We ran PBEsol, Reuss's bound at 300 K on Fe5Pd7 (No. 12) and found that its PBEsol Reuss bulk modulus KR at 300 K is 182.5 GPa.